Calculated properties

| formula | system | method | remark | result |
|---|---|---|---|---|
| Si(100)-(2×1):F with F–Si–Si–F dimers | surface Si atom (bonded to F and 2 Si, and to C of the adsorbate; 1.4 Å below the adsorbate-free surface's top heavy atom) beside reacted acetic acid (inserted into a surface Si-Si bond), adsorbate coverage of 0.85 per nm² | r2SCAN+rVV10 | other products may be lower | Si-F bond distance 1.61 Å; shortest Si–Si bond length 2.34 Å; maximum bond distance r<sub>max</sub>(Si–Si) 2.36 Å; Si–C bond length to the adsorbate 1.93 Å |
| clean Ru(0001) | Si atom (bonded to F and 3 C) of intact adsorbed SiMe3F, adsorbate coverage of 0.99 per nm² | r2SCAN+rVV10 | at best metastable, as a reacted form is lower | Si-F bond distance 1.65 Å; Si-C bond distance 1.85 Å; z coordinate relative to the highest non-hydrogen atom of the slab without adsorbate 3.7 Å |